Simulation summary

The (0001) surface of 4H-germanium in P63/mmc (slab thickness 6.7 Å, H-passivated) was studied in r²SCAN, where its calculated E_g (direct) equals 0.871 eV. Within GGA-PBEsol, Ag-site Cd (13-fold site) in tetragonal Ag2NiSn in P4/nmm (x_Cd = 25%) is found to have a density of states N(E) averaged over approximately E_F ± 0.4 eV of 0.407 states/eV per atom. Within RPBE, Sr4MgZnB4O12 in C2/m (remark: doubtful: it includes the strain energy of another functional's geometry) is found to have a ΔE_f of -2.53 eV atom⁻¹. Ge-site P (next to 3 Ge and 1 Si) in monoclinic GeSi3 in P21/m (x_P = 25%) was studied in GGA-PBE, where its calculated highest occupied to lowest unoccupied eigenvalue gap equals 0.000 eV. Within SevenNet-0 (machine-learned potential), orthorhombic TaSb3O8F4 in Fmmm (remark: doubtful: the cell and its end members may not have kept one structure) is found to have a ΔH_mix relative to TaO2F (P42/mmc) and SbO2F (P42/mmc) of -22.33 meV/atom. trigonal Cd8SeS3Te4 in P3m1 was studied in GGA-PBEsol, where its ΔE_f equals -0.45 eV atom⁻¹. The (10-10) surface of w-BN in P63mc (11.0 Å film) was studied in r²SCAN, where its ionization energy equals 6.63 eV. Within GGA-PBEsol, a sheet of manganese thiophosphate (remark: not the ground state) is found to have a vacuum work function of 5.03 eV. Within GGA-PBEsol, orthorhombic Fe2PtNi9 in Cmmm is found to have a magnetic moment per atom of 0.94 μB per atom. Within GGA-PBE, the (11-20) surface of HfZrCN in R3m (8.2 Å film) is found to have a vacuum work function of 3.15 eV. Within PET-OMat-S (machine-learned potential), the (001) surface of WGe in P213 (10.0 Å film) is found to have a γ_surf of 1.66 J m⁻². A sheet of monoclinic HfPtS4 in P2/m (3-layer stack) was studied in LDA (VWN) (remark: doubtful: the cells may differ in a second way, such as a distortion that only some of them made, so their differences needn't come from the stated change), where its reciprocal of the direction-averaged inverse hole effective mass equals 0.773 m0. Within GGA-PBEsol, the (10-10) surface of trigonal In3AlGa2P3As3 in P31m (thickness t = 18.5 Å) is found to have a calculated band-gap energy of 0.64 eV. Within revPBE+D3(BJ), a neutral Bi-on-S antisite (next to 3 Bi, 2 In and 1 Sb) in a sheet of Bi2InSbS2Te4 (20-atom cell) (remark: doubtful) is found to have a calculated largest eigenvalue gap in the neighborhood of the Fermi level of 0.406 eV. A sheet of rhombohedral GeBi2Te4 in R-3m (layer count 1) was studied in rev-vdW-DF2, where its ΔE_f equals -0.14 eV atom⁻¹. A neutral Sb-site vacancy in rhombohedral NiFeSb in R3m (24 atoms/cell) was studied in AM05+U (remark: doubtful: the moment doesn't fit the electron count, so bands are partly filled on this k-mesh), where its net spin magnetic moment per cell equals 0.529 Bohr magnetons and its largest local spin magnetic moment μ_spin equals 3.486 Bohr magnetons.